Computed values

gas-phase dissociation Hf(OMe)4(NMe3) → Hf(OMe)4 + NMe3
functional: ωB97M-V//ωB97X-D3(BJ)
remark: not checked against measurements
bond dissociation energy at 0 K: 0.81 eV

the gas-phase dissociation Hf(NHtBu)(OMe)3 → Hf(OMe)3 + NHtBu
functional: B2GP-PLYP-D3(BJ)//ωB97X-D3(BJ)
remark: not checked against measurements
bond dissociation energy at 0 K: 4.38 eV

gas-phase dissociation SnMe3Et → SnMe2Et + CH3
functional: CCSD(T)//ωB97X-D3(BJ)
remark: not checked against measurements
bond dissociation energy at 0 K: 3.00 eV

gas-phase dissociation VH(vinyl)3 → VH(vinyl)2 + C2H3
functional: r²SCAN-D4//ωB97X-D3(BJ)
remark: not checked against measurements
bond dissociation energy at 0 K: 2.24 eV

the gas-phase dissociation MnCp(CO)2(NCMe) → MnCp(CO)2 + MeCN, NCMe: acetonitrile
functional: ωB97M-V//ωB97X-D3(BJ)
remark: not checked against measurements; the double hybrid and the other functionals disagree; a ground state's spin is unsure
bond dissociation energy at 0 K: 1.05 eV

the gas-phase dissociation Fe(dmbd)(CO)3 → Fe(CO)3 + dmbd, dmbd: 2,3-dimethylbutadiene
functional: ωB97M-V//ωB97X-D3(BJ)
remark: not checked against measurements; the double hybrid and the other functionals disagree
bond dissociation energy at 0 K: 2.43 eV

reaction Mn(O2CH)2(g) → Mn(O2CH)(g) + O2CH(g)
functional: CCSD(T)//ωB97X-D3(BJ)
remark: not checked against measurements
bond dissociation energy at 0 K: 5.11 eV

gas-phase dissociation TeH(OtBu) → TeH + OtBu
functional: CCSD(T)//ωB97X-D3(BJ)
remark: not checked against measurements
bond dissociation energy at 0 K: 2.17 eV

gas-phase dissociation Ir(CO)(PMe3) → Ir(CO) + PMe3
functional: CCSD(T)//ωB97X-D3(BJ)
remark: not checked against measurements
bond dissociation energy at 0 K: 2.34 eV

gas-phase dissociation GaCl2(hmds) → GaCl2 + hmds, hmds: bis(trimethylsilyl)amido
functional: ωB97M-V//ωB97X-D3(BJ)
remark: not checked against measurements
bond dissociation energy at 0 K: 3.94 eV

gas-phase dissociation NbCl4(OtBu) → NbCl4 + OtBu
functional: PBE0-D3(BJ)//ωB97X-D3(BJ)
remark: not checked against measurements
bond dissociation energy at 0 K: 3.34 eV

reaction Ni(C2H4)(CO)2(g) → Ni(CO)2(g) + C2H4(g)
functional: CCSD(T)//ωB97X-D3(BJ)
remark: not checked against measurements; some of this molecule's thresholds have a large triples correction
bond dissociation energy at 0 K: 1.50 eV

gas-phase dissociation Mo(CO)5(py) → Mo(CO)4(py) + CO, py: pyridine
functional: B2GP-PLYP-D3(BJ)//ωB97X-D3(BJ)
remark: not checked against measurements
bond dissociation energy at 0 K: 1.63 eV

gas-phase dissociation Sn(allyl)2 → Sn(allyl) + allyl
functional: CCSD(T)//ωB97X-D3(BJ)
remark: not checked against measurements
bond dissociation energy at 0 K: 1.89 eV

gas-phase dissociation P(OH)(OiPr)2 → P(OH)(OiPr) + OiPr
functional: r²SCAN-D4//ωB97X-D3(BJ)
remark: not checked against measurements
bond dissociation energy at 0 K: 3.77 eV

gas-phase dissociation Cu(nacnac)(PF3) → Cu(PF3) + nacnac, nacnac: N,N'-dimethyl-2,4-pentanediiminato
functional: B2GP-PLYP-D3(BJ)//ωB97X-D3(BJ)
remark: not checked against measurements; spin-contaminated
bond dissociation energy at 0 K: 4.95 eV

gas-phase dissociation VCl3(OSiMe3) → VCl2(OSiMe3) + Cl
functional: PBE0-D3(BJ)//ωB97X-D3(BJ)
remark: not checked against measurements
bond dissociation energy at 0 K: 3.15 eV

the gas-phase dissociation Sc(NMe2)3 → Sc(NMe2)2 + NMe2
functional: B2GP-PLYP-D3(BJ)//ωB97X-D3(BJ)
remark: not checked against measurements
bond dissociation energy at 0 K: 3.79 eV

the gas-phase dissociation CoF(iPr-amd) → Co(iPr-amd) + F, iPr-amd: N,N'-diisopropylacetamidinato
functional: r²SCAN-D4//ωB97X-D3(BJ)
remark: not checked against measurements
bond dissociation energy at 0 K: 5.66 eV

gas-phase dissociation TiCl3(hmds) → TiCl2(hmds) + Cl, hmds: bis(trimethylsilyl)amido
functional: PBE0-D3(BJ)//ωB97X-D3(BJ)
remark: not checked against measurements
bond dissociation energy at 0 K: 3.90 eV

gas-phase dissociation Fe(acac) → Fe + acac, acac: acetylacetonato
functional: CCSD(T)//ωB97X-D3(BJ)
remark: not checked against measurements; a ground state's spin is unsure
bond dissociation energy at 0 K: 3.57 eV

gas-phase Nb(2-methylpropan-2-yl)F4 → NbF4 + 2-methylpropan-2-yl
functional: PBE0-D3(BJ)//ωB97X-D3(BJ)
remark: not checked against measurements
bond dissociation energy at 0 K: 1.89 eV

SbCl3(tetrahydrofuran) → SbCl3 + tetrahydrofuran, isolated molecules, thf: tetrahydrofuran
functional: r²SCAN-D4//ωB97X-D3(BJ)
remark: not checked against measurements
bond dissociation energy at 0 K: 0.43 eV

gas-phase dissociation NbEtF4 → NbF4 + C2H5
functional: CCSD(T)//ωB97X-D3(BJ)
remark: not checked against measurements
bond dissociation energy at 0 K: 2.28 eV